GdRu2 (P63/mmc); r2SCAN; resistivity × MFP, worst axis: 12.1 ×10⁻¹⁶ Ω m²; spin polarization P of the electric current: -14 %
CuSe (Cmcm); r2SCAN; resistivity × MFP, worst axis: 132 ×10⁻¹⁶ Ω m²
Cu2ZnNiTe4 (I-42m, #121); r2SCAN+rVV10; resistivity × MFP, worst axis: 24.9 ×10⁻¹⁶ Ω m²
Pt9Ga2Sb (P4/mmm, #123); r2SCAN; resistivity × MFP, worst axis: 29.4 ×10⁻¹⁶ Ω m²
Sr3Au2 (R-3, #148); r2SCAN; resistivity × MFP, worst axis: 42.8 ×10⁻¹⁶ Ω m²
Co2SnP (Pmmn, #59); r2SCAN; resistivity × MFP, worst axis: 24.4 ×10⁻¹⁶ Ω m²
Hf2Ni2Cu2InAl (P-4m2, #115); r2SCAN; resistivity × MFP, worst axis: 18.8 ×10⁻¹⁶ Ω m²
RbCdIn6 (P4/mmm, #123); r2SCAN; resistivity × MFP, worst axis: 58.3 ×10⁻¹⁶ Ω m²